First-principles data

In2BAlSb2P2 [#1] was studied in HSE06, where its calculated band gap equals 0.9 eV. Within r2SCAN, LaRh2B2C [#139] (at the lattice parameters of LaRh2B2N) is found to have a lowest optical phonon at the zone centre (negative if imaginary) of 113.9 cm⁻¹.